Computed values

DFT-PBEsol predicts that the (001) surface of Ti6CN2 (P42/mnm) (13.7 Å film) has a surface energy of 2.98 J/m².
BEEF-vdW predicts that the (001) surface of Au6Cu5 (Immm) (17.8 Å film) has a work function of 5.08 eV.
DFT (LDA) predicts that a neutral antimony vacancy (next to 4 Al) in ordered Ga$_{0.2}$Al$_{0.8}$P$_{0.4}$Sb$_{0.6}$ (Imm2, no. 44) (cell size N$_{atoms}$ = 30) (remark: doubtful) has a net spin moment of the cell of 0.112 μB and a largest spin moment on one atom of 0.014 μB.
DFT-r2SCAN gives a neutral Ru-on-Ag antisite in Ru6IrAg (P4/mmm) (32-atom cell) a mean outward shift of the defect site's first shell of neighbours of -0.052 Å and a largest shift of a host atom of 0.058 Å.